Calculated properties

Q: What does ωB97M-V//ωB97X-D3(BJ) give for gaseous Mg(NEtMe)(OH) (name: (ethylmethylamido)(hydroxo)magnesium)?
A: The contribution of nitrogen 2p atomic orbitals to the molecular orbital that loses an electron on vertical ionization is 76 %, the contribution of hydrogen 1s atomic orbitals to the molecular orbital that loses an electron on vertical ionization is 19 % and the root-mean-square (RMS) radius of the orbital from which the electron is removed in vertical ionization is 1.5 Å.

Task: estimate the ωB97M-V//ωB97X-D3(BJ) result for gaseous borazine.
Answer: contribution of nitrogen 2p atomic orbitals to the molecular orbital that loses an electron on vertical ionization 85 %, contribution of boron 2p atomic orbitals to the molecular orbital that loses an electron on vertical ionization 14 % and root-mean-square (RMS) radius of the orbital from which the electron is removed in vertical ionization 1.6 Å

Q: What does ωB97M-V//ωB97X-D3(BJ) give for gaseous NHtBu (name: tert-butylaminyl radical) (remark: spin-contaminated)?
A: The contribution of nitrogen 2p atomic orbitals to the molecular orbital that loses an electron on vertical ionization is 78 %, the contribution of carbon 2p atomic orbitals to the molecular orbital that loses an electron on vertical ionization is 16 % and the root-mean-square (RMS) radius of the orbital from which the electron is removed in vertical ionization is 1.4 Å.

Q: What does ωB97M-V//ωB97X-D3(BJ) give for gaseous MgI(NH2) (name: amidoiodomagnesium)?
A: The contribution of nitrogen 2p atomic orbitals to the molecular orbital that loses an electron on vertical ionization is 96 % and the root-mean-square (RMS) radius of the orbital from which the electron is removed in vertical ionization is 1.3 Å.

Task: estimate the ωB97M-V//ωB97X-D3(BJ) result for gaseous Mo(NtBu)2Br2 (name: dibromobis(tert-butylimido)molybdenum).
Answer: contribution of nitrogen 2p atomic orbitals to the molecular orbital that loses an electron on vertical ionization 66 %, contribution of carbon 2p atomic orbitals to the molecular orbital that loses an electron on vertical ionization 11 %, contribution of bromine 4p atomic orbitals to the molecular orbital that loses an electron on vertical ionization 11 %, contribution of molybdenum 4d atomic orbitals to the molecular orbital that loses an electron on vertical ionization 5 % and root-mean-square (RMS) radius of the orbital from which the electron is removed in vertical ionization 2.3 Å

Q: What does ωB97M-V//ωB97X-D3(BJ) give for gaseous Htriaz (name: 1,3-diisopropyltriazene)?
A: The contribution of nitrogen 2p atomic orbitals to the molecular orbital that loses an electron on vertical ionization is 79 %, the contribution of carbon 2p atomic orbitals to the molecular orbital that loses an electron on vertical ionization is 11 %, the contribution of nitrogen 2s atomic orbitals to the molecular orbital that loses an electron on vertical ionization is 4 % and the root-mean-square (RMS) radius of the orbital from which the electron is removed in vertical ionization is 1.8 Å.

Task: estimate the ωB97M-V//ωB97X-D3(BJ) result for gaseous GaCl2(NEt2) (name: dichloro(diethylamido)gallium).
Answer: contribution of nitrogen 2p atomic orbitals to the molecular orbital that loses an electron on vertical ionization 69 %, contribution of carbon 2p atomic orbitals to the molecular orbital that loses an electron on vertical ionization 12 %, contribution of hydrogen 1s atomic orbitals to the molecular orbital that loses an electron on vertical ionization 7 %, contribution of gallium 4p atomic orbitals to the molecular orbital that loses an electron on vertical ionization 4 % and root-mean-square (RMS) radius of the orbital from which the electron is removed in vertical ionization 1.6 Å

Q: What does ωB97M-V//ωB97X-D3(BJ) give for gaseous AsCl2(NHMe) (name: dichloro(methylamino)arsine)?
A: The contribution of nitrogen 2p atomic orbitals to the molecular orbital that loses an electron on vertical ionization is 70 %, the contribution of chlorine 3p atomic orbitals to the molecular orbital that loses an electron on vertical ionization is 12 %, the contribution of hydrogen 1s atomic orbitals to the molecular orbital that loses an electron on vertical ionization is 9 % and the root-mean-square (RMS) radius of the orbital from which the electron is removed in vertical ionization is 1.6 Å.